Crystal	Case	Functional	Remark	Transition level above valence band of 4H-SiC (-1/-2) [eV]
C_i near the SiO2/4H-SiC(1-100) interface	1.1 Å into the amorphous SiO2 from interface 1, bonded to 1 C + 1 O at charge +2, bonded to 1 O + 2 Si at charge -2	TASK	one site in one model; one charge is only metastable; includes a wider rearrangement of the stack; the defect moves or rebonds away from this site; the same calculation in HSE06 missed its lab check	3.07